Simulation summary

With hybrid DFT (HSE06), we obtain for CoRh3Sc2Sn2 [Fmmm, orthorhombic] (+3% strain applied along the [100] axis) a calculated band-gap energy of 0.00 eV.

With hybrid DFT (HSE06), we obtain for TiNbRh2Cu [Ama2] (on the lattice of TiNbCo2Cu) a calculated band-gap energy of 0.00 eV.

Calculations on GaN3Sc2 [Cmcm, orthorhombic] (Cmcm ordered phase, 44% dissimilar pairs) with hybrid DFT (HSE06) yield a calculated band-gap energy of 2.22 eV.

Calculations on Lu3Sb4Sc [Pm-3m, cubic] (+1.5% strain applied along the [111] axis) with DFT (PBEsol) yield a calculated band-gap energy of 0.00 eV.

Calculations on Cd5MgS6 [C222, orthorhombic] with r2SCANh yield a calculated band-gap energy of 2.52 eV.

With hybrid DFT (HSE06), we obtain for NaTiPO5 [C2/c] (on the lattice of NaZrPO5) a calculated band-gap energy of 3.83 eV.

With hybrid DFT (HSE06), we obtain for MoBr3 [Pm-3m] (remark: not the ground state; doubtful: the result may owe much to the strain of another method's geometry) a calculated band-gap energy of 1.00 eV.

Calculations on wurtzite lithium bromide [P63mc, hexagonal] (under an applied pressure of 3 GPa) with WC yield a calculated band-gap energy of 5.08 eV. When LiBr (NaCl structure, Fm-3m) at ambient pressure is measured, the band gap is 7.6 eV.

Calculations on MoPbV2 [Ama2, orthorhombic] with hybrid DFT (HSE06) yield a calculated band-gap energy of 0.00 eV.

With r2SCANh, we obtain for CuLa3Se7Ti [P63, hexagonal] a calculated band-gap energy of 2.27 eV.

With PBEsol+SOC, we obtain for Al3MnNi2 [P4/mmm, tetragonal] a calculated band-gap energy of 0.00 eV.

Calculations on Hf2LaNaO6 [R3, rhombohedral] with r2SCAN-L yield a calculated band-gap energy of 4.30 eV.